Task: estimate the DFT-r2SCAN result for Zr3RuAl3Si2 (P-62m).
Answer: ρλ along the worst axis 29.0 ×10⁻¹⁶ Ω m² and current spin polarization -6 %

Q: What does DFT-r2SCAN give for ScHf2TaCo8 (R3m)?
A: The ρλ along the worst axis is 22.3 ×10⁻¹⁶ Ω m² and the current spin polarization is 43 %.

Task: estimate the DFT-r2SCAN result for Zr2TiIr3 (Imma).
Answer: ρλ along the worst axis 23.6 ×10⁻¹⁶ Ω m²

Q: What does DFT-r2SCAN give for La2Cr2C2N (C2/m)?
A: The ρλ along the worst axis is 48.0 ×10⁻¹⁶ Ω m².

Q: What does DFT-r2SCAN give for MgRh2 (P63/mmc)?
A: The ρλ along the worst axis is 16.4 ×10⁻¹⁶ Ω m².

Q: What does DFT-r2SCAN give for Sc6BiAs2S3 (C2/m)?
A: The ρλ along the worst axis is 31.1 ×10⁻¹⁶ Ω m².

Q: What does DFT-r2SCAN give for La3Rh4Si4 (Immm)?
A: The ρλ along the worst axis is 51.6 ×10⁻¹⁶ Ω m².

Task: estimate the r2SCAN+U result for BaMn3(BO3)4 (R32).
Answer: ρλ along the worst axis 129 ×10⁻¹⁶ Ω m² and current spin polarization 100 %

Task: estimate the DFT-r2SCAN result for SrRh2Sb (R-3m).
Answer: ρλ along the worst axis 161 ×10⁻¹⁶ Ω m²

Q: What does DFT-r2SCAN give for TiV5Ru6 (Immm)?
A: The ρλ along the worst axis is 12.0 ×10⁻¹⁶ Ω m² and the current spin polarization is 1 %.

Task: estimate the DFT-r2SCAN result for Sc12MoC7 (R-3).
Answer: ρλ along the worst axis 37.4 ×10⁻¹⁶ Ω m²

Task: estimate the DFT-r2SCAN result for Ti5CoZn4 (P4/mmm).
Answer: ρλ along the worst axis 83.1 ×10⁻¹⁶ Ω m² and current spin polarization -3 %

Q: What does DFT-r2SCAN give for Fe2CrAl (P4mm)?
A: The ρλ along the worst axis is 32.0 ×10⁻¹⁶ Ω m².

Task: estimate the DFT-r2SCAN result for WFePd4 (P4/mmm).
Answer: ρλ along the worst axis 53.4 ×10⁻¹⁶ Ω m²

Task: estimate the DFT-r2SCAN result for Sc2Co3Al (P63/mmc).
Answer: ρλ along the worst axis 20.9 ×10⁻¹⁶ Ω m² and current spin polarization 20 %

Q: What does DFT-r2SCAN give for PuMn2 (R-3m)?
A: The ρλ along the worst axis is 22.0 ×10⁻¹⁶ Ω m² and the current spin polarization is -13 %.

Task: estimate the DFT-r2SCAN result for Hf5Ni2Pt (Ibam).
Answer: ρλ along the worst axis 38.0 ×10⁻¹⁶ Ω m²

Q: What does DFT-r2SCAN give for Ca2Pt6GeP (Pmmn)?
A: The ρλ along the worst axis is 25.8 ×10⁻¹⁶ Ω m².

Q: What does DFT-r2SCAN give for Ta6MoOs (I4/mmm)?
A: The ρλ along the worst axis is 14.0 ×10⁻¹⁶ Ω m².

Task: estimate the DFT-r2SCAN result for Ir4Al (I4/m).
Answer: ρλ along the worst axis 12.3 ×10⁻¹⁶ Ω m²

Task: estimate the DFT-r2SCAN result for HfTiV2Ge2 (I4mm).
Answer: ρλ along the worst axis 40.9 ×10⁻¹⁶ Ω m²

Task: estimate the DFT-r2SCAN result for Pd2AgSe (Cmcm).
Answer: ρλ along the worst axis 16.2 ×10⁻¹⁶ Ω m²

Q: What does DFT-r2SCAN give for Cr4Ru (I4/m)?
A: The ρλ along the worst axis is 46.0 ×10⁻¹⁶ Ω m².

Q: What does DFT-r2SCAN give for PuGe2 (I41/amd)?
A: The ρλ along the worst axis is 38.0 ×10⁻¹⁶ Ω m².